First-principles data

LDA predicts that Ir substituting for Bi (6-fold site) in BiO2 [P-1] (1 in 12) has a cell spin magnetic moment of 1.981 μ_B and a largest atomic spin magnetic moment of 0.939 μ_B. r2SCAN gives Rb substituting for Ba (8-fold site) in Ba4IrO6 [R-3c] (1 in 16) a cell spin magnetic moment of 5 μ_B and a largest atomic spin magnetic moment of 0.699 μ_B. PBEsol+SOC predicts that a Pd dopant on an Al site (PdAl) in 2H delafossite AgAlO2 (1 in 8) (remark: doubtful: the moment doesn't fit the electron count, so bands are partly filled on this k-mesh) has a cell spin magnetic moment of 0.600 μ_B, a largest atomic spin magnetic moment of 0.309 μ_B and a maximum on-site orbital magnetic moment (absolute value) of 0.033 μ_B. PBEsol gives a Pt dopant on an In site (PtIn) in pyrochlore In2Si2O7 (1 in 8) a cell spin magnetic moment of 1 μ_B and a largest atomic spin magnetic moment of 0.478 μ_B. r²SCAN+rVV10 gives a Mn dopant on a Rh site (MnRh) in RhTaO4 [#13] (1 in 4) a cell spin magnetic moment of 4 μ_B and a largest atomic spin magnetic moment of 3.525 μ_B. PBEsol gives a neutral In vacancy (VIn) in KInH [#166] (24-atom cell) (remark: doubtful: the moment doesn't fit the electron count, so bands are partly filled on this k-mesh) a cell spin magnetic moment of 0.778 μ_B and a largest atomic spin magnetic moment of 0.051 μ_B. r2SCAN gives a Sb dopant on a Zn site (SbZn) (next to 4 S) in Zn3S2Se [#157] (16.7% Sb) (remark: doubtful: the cells may be in different spin or electronic states, so their differences needn't come from the stated change) a cell spin magnetic moment of 0.500 μ_B and a largest atomic spin magnetic moment of 0.203 μ_B. r²SCAN+D3(BJ) gives an As dopant on a Te site (AsTe) (site 1 of 3) in MgTe [#160] (1 in 21) a cell spin magnetic moment of 1 μ_B and a largest atomic spin magnetic moment of 0.406 μ_B. HSE03 predicts that a neutral O interstitial in VNbMo2O10 [P4mm] (28-atom cell) has a cell spin magnetic moment of 2 μ_B and a largest atomic spin magnetic moment of 0.764 μ_B. AK13 gives a N dopant on an O site (NO) (5-fold site) in CsIO3 [#31] (1 in 18) a cell spin magnetic moment of 1.001 μ_B and a largest atomic spin magnetic moment of 0.601 μ_B. r2SCAN predicts that an As dopant on a C site (AsC) in trigonal silver fulminate (AgNCO) [#148] (1 in 6) has a cell spin magnetic moment of 1 μ_B and a largest atomic spin magnetic moment of 0.370 μ_B. LDA predicts that a Cr dopant on an Al site (CrAl) in zinc-blende AlSb (1 in 16) has a cell spin magnetic moment of 3 μ_B and a largest atomic spin magnetic moment of 3.014 μ_B. r2SCAN gives a Fe dopant on a Cu site (FeCu) in LiCu2Si [#225] (1 in 16) (remark: doubtful) a cell spin magnetic moment of 2.59 μ_B. PBEsol predicts that a Cd dopant on a Sn site (CdSn) in LN-type ZnSnO3 (1 in 8) has a cell spin magnetic moment of 1.999 μ_B and a largest atomic spin magnetic moment of 0.168 μ_B. HSE06 gives a Se dopant on a Cl site (SeCl) in K2MnCl6 [#225] (1 in 24) a cell spin magnetic moment of 15 μ_B and a largest atomic spin magnetic moment of 3.527 μ_B. r²SCAN+D3(BJ)-ATM gives N substituting for O (site 2 of 4) in Ti3SnO8 [P2] (1 in 32) a cell spin magnetic moment of 1 μ_B and a largest atomic spin magnetic moment of 0.667 μ_B. PBEsol predicts that a Cl dopant on a S site (ClS) (site 2 of 10) in CuZn3InS5 [#1] (10% Cl) (remark: doubtful) has a cell spin magnetic moment of 0.445 μ_B and a largest atomic spin magnetic moment of 0.100 μ_B. LDA predicts that neutral interstitial H (H_i) in Cd2HgZn3Se6 [#156] (36-atom cell) (remark: doubtful: the moment doesn't fit the electron count, so bands are partly filled on this k-mesh) has a cell spin magnetic moment of 0.776 μ_B and a largest atomic spin magnetic moment of 0.315 μ_B. r²SCAN+rVV10 gives Fe substituting for B (6-fold site) in MgB4 [Pnma] (1 in 32) a cell spin magnetic moment of 0.995 μ_B and a largest atomic spin magnetic moment of 0.604 μ_B. MS0 gives a Te dopant on a Bi site (TeBi) (5-fold site) in BiAt [#12] (1 in 12) (remark: doubtful: the moment doesn't fit the electron count, so bands are partly filled on this k-mesh) a cell spin magnetic moment of 0.519 μ_B and a largest atomic spin magnetic moment of 0.156 μ_B. r2SCAN gives Sb substituting for Ti in Zr2TiSiO8 [Cmm2] (1 in 4) a cell spin magnetic moment of 1 μ_B and a largest atomic spin magnetic moment of 0.598 μ_B. r2SCAN predicts that a neutral Si vacancy (site 1 of 3) in Ti4Pt4GeSi3 [R3m] (36-atom cell) has a cell spin magnetic moment of 2 μ_B and a largest atomic spin magnetic moment of 0.286 μ_B. r²SCAN+D3(BJ)-ATM gives a neutral Mg vacancy (VMg) (site 2 of 2) in Mg2AgInS4 [#8] (32-atom cell) (remark: doubtful: the moment doesn't fit the electron count, so bands are partly filled on this k-mesh) a cell spin magnetic moment of 0.805 μ_B and a largest atomic spin magnetic moment of 0.207 μ_B. LDA predicts that a C dopant on a N site (CN) in ZnN2F2 [#12] (1 in 14) has a cell spin magnetic moment of 1 μ_B and a largest atomic spin magnetic moment of 0.202 μ_B. HSE06 gives a neutral Ag vacancy (Vac_Ag) in BaAg2VS4 [#23] (32-atom cell) a cell spin magnetic moment of 3.25 μ_B and a largest atomic spin magnetic moment of 0.951 μ_B. LDA predicts that F substituting for O (next to 2 Cr, 1 Sc and 1 Zn) in ScZnCrO4 [Imma] (1 in 16) (remark: doubtful) has a cell spin magnetic moment of 0.006 μ_B and a largest atomic spin magnetic moment of 2.402 μ_B. r²SCAN+rVV10 gives a vanadium dopant on a Sn site in stannite Cu2HgSnSe4 (1 in 5) a cell spin magnetic moment of 1.043 μ_B and a largest atomic spin magnetic moment of 1.519 μ_B. PBEsol gives neutral interstitial F (F_i) in Sr2AgAuO4 [#12] (24-atom cell) (remark: doubtful: the moment doesn't fit the electron count, so bands are partly filled on this k-mesh) a cell spin magnetic moment of 0.628 μ_B and a largest atomic spin magnetic moment of 0.080 μ_B. r²SCAN+D3(BJ) gives a Si dopant on a Ru site (SiRu) in Ba2LaRuO6 [#2] (1 in 4) (remark: not the ground state) a cell spin magnetic moment of 8 μ_B and a largest atomic spin magnetic moment of 1.712 μ_B. r²SCAN+D3(BJ) gives a neutral S-on-Ag antisite (SAg) in NaAgGa2S4 [#82] (32-atom cell) a cell spin magnetic moment of 1 μ_B and a largest atomic spin magnetic moment of 0.397 μ_B. HSE06 predicts that a Pb dopant on an Y site (Pb_Y) in YVO3 [#62] (1 in 8) has a cell spin magnetic moment of 15 μ_B and a largest atomic spin magnetic moment of 1.599 μ_B. PBEsol+D3 gives a neutral As vacancy (VAs) (site 2 of 5) in In2Ga4PAs5 [#8] (36-atom cell) (remark: doubtful) a cell spin magnetic moment of 0.000 μ_B and a largest atomic spin magnetic moment of 0.000 μ_B.